DFT results

In6Sn in R-3, rhombohedral / r²SCAN / mean density of states in a window of roughly ±0.2 eV centred on EF 0.432 states/eV per atom
ordered LaSe0.5S1.5 in Imm2, orthorhombic / HSE / density 4.632 g/cc / average nearest-neighbor distance 2.619 Å / unit cell dimension a 4.267 Å / cell length b 13.64 Å / unit cell dimension c 5.578 Å / mean nearest-neighbour (NN) separation for selenium 2.239 Å
Ca2Ga4SnGe in Cmmm, orthorhombic / r²SCAN / mean atomic volume 21 Å3/atom
chromium selenide bromide in Pmmn, orthorhombic / r²SCAN+rVV10 (remark: without LO-TO splitting) / highest optical phonon frequency at Γ 303 cm⁻¹
AgTl2CrCl6 in C2/m, monoclinic, neutral Cr_{i}, supercell size: 30 atoms / r²SCAN / net spin magnetisation per cell 15 μ_B / largest single-site spin moment (m_max) 3.463 μ_B
Ti4GeN3 in P63/mmc, hexagonal, In_{Ge}, In doping level: 25% / BEEF-vdW / mean density of states in a window of roughly ±0.4 eV centred on EF 0.448 states/eV per atom
Cd2HgSeTe2 in C2, monoclinic, As_{Te}, 1-in-8 replacement / PET-MAD-S 1.6 (machine-learned potential) / substitution energy E_sub 0.9 eV
TiPtAu7 in Imm2, orthorhombic / r²SCAN / average distance between Au and its 12 nearest neighbours 2.908 Å